[r2SCAN+rVV10] clean Rh(111), reaction MoO2Cl2 → MoO2Cl* + Cl* at a full inhibitor layer of aniline (bound by aniline → C6H6N* + ½ H2; 3.0 per nm²), slab cell with a surface area of 0.99 nm² (remark: r2SCAN+rVV10's magnetism here may be an artefact): Bader charge of the reacting Rh atom at the transition state = 0.22 e, Bader charge of the reacting Mo atom at the transition state = 2.46 e, Bader charge of the reacting Cl atom at the transition state = -0.59 e